- Hg₂SSe (P4̄m2): r²SCAN+rVV10 magnetic moment per atom 0.00 μ_B/atom
- K2PtAs2Se6 (P-3): r²SCAN+rVV10 magnetic moment per atom 0.00 μ_B/atom
- Cd₈Cs₈F₄₈In₇Ti (P1̄): r²SCAN (remark: the magnetic order is undecided) magnetic moment per atom 0.01 μ_B/atom
- ScHf15N8 (Imm2): r²SCAN magnetic moment per atom 0.00 μ_B/atom
- AsNaSr (P6̄2m): r²SCAN magnetic moment per atom 0.00 μ_B/atom
- B₃O₉RbZn₄ (P2/c): r²SCAN magnetic moment per atom 0.00 μ_B/atom
- BaRhSb2 (Cmcm): PBEsol magnetic moment per atom 0.00 μ_B/atom
- O₆SbY₃ (R3̄): r²SCAN magnetic moment per atom 0.00 μ_B/atom
- RhScSi (Pnma): r²SCAN+rVV10 magnetic moment per atom 0.00 μ_B/atom
- Cl₂F₂K₂Zn (I4/mmm): r²SCAN+rVV10 magnetic moment per atom 0.00 μ_B/atom
- N₃VZn₂ (Cmc2₁): r²SCAN+rVV10 magnetic moment per atom 0.00 μ_B/atom
- Cr₄O₃₂P₈RhSn₃ (Cm): r²SCAN+U (remark: the magnetic order is undecided) magnetic moment per atom 0.27 μ_B/atom